compound; case; method; remark; result
dissociation of adsorbed Si2H6 into 2 adsorbed SiH3 on Ru(0001) at an O precoverage of 5.9 nm⁻²; periodic surface cell of 1.02 square nanometres; harmonic transition-state theory on rev-vdW-DF2; "this method missed its lab check on clean surfaces' barriers; an adsorbate has partly split; it may split as it lands"; "log10 of the forward rate constant in s⁻¹ (200 °C) 7.2; log10 of the forward rate constant in s⁻¹ (300 °C) 8.2; log10 of the forward rate constant in s⁻¹ (400 °C) 8.9"
clean (111) facet of Cu; "reaction RuO4 → RuO3* + O* at a full inhibitor layer of HCOOH (bound by HCOOH → CHO2* + ½ H2; 6.7 per nm²), 1.48 nm² supercell, gas pressure 10 Pa"; transition-state theory on r²SCAN+rVV10; "not checked against measurements; a surface atom is drawn up, over an unknown barrier; an unconfirmed saddle; the inhibitors move aside, over an unknown barrier; the product can fall back, so it assumes a further step that takes 1 s; with estimated vibrations"; "log10 of the net rate per site in s⁻¹, ignoring competing reactions (150 °C) -8.1; log10 of the net rate per site in s⁻¹, ignoring competing reactions (250 °C) -6.4; log10 of the net rate per site in s⁻¹, ignoring competing reactions (350 °C) -5.5"